RPBE run on rock-salt TiN (space group Fm-3m, no. 225), indium on the titanium site (remark: not checked against measurements) finished: triply degenerate eigenvalue of the elastic dipole tensor (> 0 for dilatation of the crystal) = 12.3 eV
LAK ΔSCF on r²SCAN geometries run on amorphous InGaZnO4, O atom (neighbours Zn at 1.97 Å (which has 2 O), Zn at 2.01 Å (4 O), In at 2.20 Å (6 O), In at 2.23 Å (6 O); 2.42 Å from the defect) at an O vacancy holding one H (charge -1; as H on metal; the missing O was bonded to 1 Ga and 2 Zn; nearest metals Ga at 1.7 Å, Zn at 1.9 Å, Zn at 2.1 Å, Ga at 3.2 Å and Ga at 3.6 Å) (remark: not checked against measurements; a learned potential made the glass; it may ionize in a larger cell; metals trap two of the electrons, and in HSE06 such forms are almost never as stable as charge +1; without the cell's charged background, about 0.2 eV higher per unit of positive charge) finished: XPS chemical shift ΔE_b of the O 1s level relative to its mean in the defect-free film = -0.34 eV
DFT-r2SCAN run on diamond cubic Si (space group Fd-3m), Bi on Si's site next to interstitial C, charge +1 (remark: such values missed their lab check; one k-point can split like atoms by about 0.3 eV; the frozen core may make Si's shifts 10 to 20% too large) finished: initial-state Si 2p core-level binding energy shift relative to the pristine crystal for an atom 3.6 Å from the defect center = 0.55 eV, initial-state Si 2p BE shift vs. pristine bulk (one atom at 3.7 Å from the defect center, lower-valued of 2 distinct environments there) = 0.26 eV, initial-state Si 2p core-level shift (CLS, binding-energy scale) from pristine bulk for one atom in the shell 3.7 Å from the defect center, higher in value of the shell's 2 site classes = 0.55 eV, initial-state Si 2p core-level binding energy shift relative to the pristine crystal, averaged over 2 atoms at 4.2 Å from the defect center (lower value of 2 inequivalent site types at that distance) = 0.36 eV, initial-state Si 2p core-level shift (CLS, binding-energy scale) from pristine bulk for one atom in the shell 4.2 Å from the defect center, higher in value of the shell's 2 site classes = 0.69 eV, Si 2p binding-energy shift from the defect-free crystal in the initial-state approximation (average of 2 atoms 4.4 Å from the defect center) = 0.15 eV
r²SCAN+rVV10 run on amorphous SiO2 with 4.1 OH per nm², band of the rock of CH3 bonded to C (mixed with the C-C stretch of CH2 bonded to C and Si; wag of CH2 bonded to C and Si; the higher in wavenumber of 2 such; one mode per cell) at the reacting site after the step O-H* + Si(nPr)Cl3 → O-Si(nPr)Cl2* + HCl, 1.5 nm² cell (remark: such values missed their lab check in r2SCAN+rVV10; one small patch, and a learned potential made the glass; the product may have lower forms) finished: vibrational frequency in the harmonic approximation = 1077 cm⁻¹